First-principles data

* Al2 Ni1 Ru1 (No. 123): DFT (PBE) c13 115.0 GPa, c33 314.3 GPa, c44 106.5 GPa